hexagonal Co3 Ge1 Pd3 Si2 (#174) was studied in GGA-PBE, where its average DOS within approximately ±0.2 eV of the Fermi level equals 0.918 states/eV per atom, its spin polarization near the Fermi level equals -53.32 % and its max. atomic spin moment ms equals 0.696 μB.
monoclinic As1 Ni1 Se3 (#12) (at a pressure of 4.5 GPa) was studied in rVV10, where its average DOS within approximately ±0.2 eV of the Fermi level equals 0.581 states/eV per atom.
tetragonal cesium lithium indium iodide (Cs2LiInI6) (#123) was studied in WC (remark: doubtful), where its average DOS within approximately ±0.2 eV of the Fermi level equals 0.217 states/eV per atom.
Within r²SCAN, tetragonal tantalum chromium carbide (TaCrC2) (#123) (cell parameters taken from TaMoC2) is found to have an average DOS within approximately ±0.2 eV of the Fermi level of 0.199 states/eV per atom, a Fermi velocity averaged over the Fermi surface of 6.226 10⁵ m/s, a spin polarization near the Fermi level of 17.93 % and a max. atomic spin moment ms of 2.365 μB.
Within LDA, trigonal As1 In2 N1 (#156) is found to have an average DOS within approximately ±0.2 eV of the Fermi level of 0.177 states/eV per atom.
Within revPBE, fcc iron (remark: not the ground state) is found to have an average DOS within approximately ±0.2 eV of the Fermi level of 1.575 states/eV per atom, a Fermi velocity averaged over the Fermi surface of 3.447 10⁵ m/s, a spin polarization near the Fermi level of 28.09 % and a max. atomic spin moment ms of 1.260 μB. In experiments on it, the ordered moment is 0.7 μB (fcc, for Fe, metastable fcc phase).
trigonal C3 Pb1 Si3 Sn1 (#156) was studied in r2SCAN+rVV10, where its average DOS within approximately ±0.2 eV of the Fermi level equals 0.182 states/eV per atom.
Within r2SCAN+SOC, tetragonal potassium lanthanum niobium oxide (KLaNb2O6) (#123) (sheared by +5.4% between the [001] and [100] axes) is found to have an average DOS within approximately ±0.2 eV of the Fermi level of 0.288 states/eV per atom.
HfW2MoN4 (P-6m2) (+1.5% uniaxial strain along [0001]) was studied in MS2, where its average DOS within approximately ±0.2 eV of the Fermi level equals 0.366 states/eV per atom.
Within GGA-PBE, tetragonal As2 B1 In1 (#115) (remark: doubtful) is found to have an average DOS within approximately ±0.2 eV of the Fermi level of 0.050 states/eV per atom.
Within rev-vdW-DF2, Ir2Cu (I4/mcm) is found to have an average DOS within approximately ±0.2 eV of the Fermi level of 1.372 states/eV per atom.
β′-AuZn (sheared by +1.5% between the [001] and [110] axes) was studied in LDA, where its average DOS within approximately ±0.2 eV of the Fermi level equals 0.228 states/eV per atom, its Fermi velocity averaged over the Fermi surface equals 15.32 10⁵ m/s, its E_strained − E_unstrained equals 0.725 meV per atom and its shear stress σs equals 0.984 GPa.